First-principles data

Crystal	Method	Remark	Thermodynamic threshold (T = 0 K) [eV]
Si(NH2) + Cl⁻ channel of DEA to gaseous SiCl(NH2)	CCSD(T)//ωB97X-D3(BJ)	not checked against measurements	0.95
the gas-phase dissociative electron attachment e⁻ + InMe2(nPr) → InMe2 + nPr⁻	B2GP-PLYP-D3(BJ)//ωB97X-D3(BJ)	not checked against measurements	2.62